Compound & Symmetry & Method & Shortest Cd nearest-neighbour distance [Å] & Longest center-to-vertex distance in the Cd coordination polyhedron [Å] \\
\hline
MgCd₂ & C2/m, No. 12 & GGA-PBEsol & 3.012 & 3.118 \\
MgCd2Se3 & P21 & r²SCAN & 2.652 & 2.662 \\
NaLaZn₂Cd₂P₄ & Pm, No. 6 & GGA-PBEsol & 2.527 & 2.619 \\
ordered Cd₀.₂₅Zn₀.₇₅O & Pm, No. 6 & GGA-PBE & 2.184 & 2.236 \\